{"compound": "bare TiN(100)", "system": "MoO2Cl2 adsorbed on a full inhibitor layer of butanoic acid (bound by nPrCOOH → C4H7O2* + ½ H2; 5.6 per nm²), less one molecule per cell,, 1.78 nm² cell", "method": "r2SCAN+rVV10", "remark": "it binds more strongly between the inhibitors; the adsorbed precursor is ionized, so this holds only at about one per cell", "smallest separation between an O atom of the molecule and an H atom of an inhibitor [Å]": 2.33, "z-position of the precursor Mo relative to the top heavy atom of the undisturbed layer [Å]": 1.6, "net charge of the adsorbed molecule by Bader charge analysis [e]": -0.46}